Within PBEsol+DMFT, Rh3Zr2Y2 [R-3m] is found to have a largest lasting moment of a d shell in the paramagnet of 0.042 μB, a largest instantaneous moment of a d shell of 1.231 μB and a mass enhancement of the quasiparticles of 1.022.

PtMnYP2 [I-4m2] was studied in GGA-PBEsol, where its volume equals 15 Å³/atom.

SnPb2BeTe4 [P2/m] was studied in r²SCAN, where its mean distance from the Be site to its 6 nearest neighbours equals 2.886 Å.

Ti3SbO2 [P-3m1] (at 6 GPa) was studied in optB88-vdW, where its density of states within about 0.2 eV of the Fermi level equals 0.822 states/eV per atom.